Computed values

monoclinic InGaZnO4 (indium gallium zinc oxide) [P2/m, #10], N–N defect pair (N_O–N_O), Ga and Zn ordered in rows, charge +2, spin 1, on the O site with 2 Ga and 2 Zn at a mean 1.99 Å and the O site with 3 In and 1 Zn at a mean 2.12 Å, about C1 symmetry, nucleus: Zn with 3 O at 1.89 to 2.02 Å and 2 N at 2.01 to 2.19 Å, 2.01 Å from the atom with the most spin / DD-PBE0 on HSE06 geometries (remark: the ground state is unsure; the isotropic part lacks core polarization) / isotropic hyperfine coupling constant of ⁶⁷Zn: -12.9 MHz / ⁶⁷Zn anisotropic hyperfine constant b (A∥ = a + 2b): 2.79 MHz
alpha-Al2O3, Zn–Cl defect pair (Zn_Al–Cl_O), charge +1, spin 1/2, about C1 symmetry, nucleus: Zn with 3 O at 1.84 to 1.90 Å and 1 Cl at 2.41 Å, part of the defect, 2.77 Å from the atom with the most spin / PBEsol on HSE06 geometries (remark: the isotropic part lacks core polarization) / isotropic hyperfine coupling constant of ⁶⁷Zn: -1.70 MHz / ⁶⁷Zn anisotropic hyperfine constant b (A∥ = a + 2b): 1.05 MHz
ZnO (zinc oxide), vacancy–Li defect pair (v_O–Li_Zn), charge 0, spin 1/2, about Cs symmetry, nucleus: Zn with 3 O at 1.93 to 1.94 Å, 3.27 Å from the atom with the most spin / PBEsol on HSE06 geometries (remark: this charge is never the stable one; the isotropic part lacks core polarization) / isotropic hyperfine coupling constant of ⁶⁷Zn: 79.6 MHz / ⁶⁷Zn anisotropic hyperfine constant b (A∥ = a + 2b): 5.25 MHz
GaN (gallium nitride), Zn–F defect pair (Zn_Ga–F_N), charge 0, spin 1/2, about C1 symmetry, nucleus: Zn with 3 N at 1.96 to 1.98 Å and 1 F at 2.20 Å, part of the defect, 3.43 Å from the atom with the most spin / DD-PBE0 on HSE06 geometries (remark: this charge is never the stable one; the isotropic part lacks core polarization) / isotropic hyperfine coupling constant of ⁶⁷Zn: 2.91 MHz / ⁶⁷Zn anisotropic hyperfine constant b (A∥ = a + 2b): 1.37 MHz
AlN (aluminum nitride), Zn–Ca defect pair (Zn_Al–Ca_Al), charge -1, spin 1/2, about Cs symmetry, nucleus: Zn with 4 N at 1.99 to 2.03 Å, part of the defect, 2.03 Å from the atom with the most spin / HSE06 (remark: the isotropic part lacks core polarization) / isotropic hyperfine coupling constant of ⁶⁷Zn: -20.7 MHz / ⁶⁷Zn anisotropic hyperfine constant b (A∥ = a + 2b): 2.79 MHz
rutile O2Sn, Zn–Ta defect pair (Zn_Sn–Ta_Sn), charge +1, spin 1, about C1 symmetry, nucleus: Zn with 4 O at 1.94 to 2.22 Å, part of the defect, 2.31 Å from the atom with the most spin / HSE06 (remark: the isotropic part lacks core polarization) / isotropic hyperfine coupling constant of ⁶⁷Zn: -6.82 MHz / ⁶⁷Zn anisotropic hyperfine constant b (A∥ = a + 2b): 0.35 MHz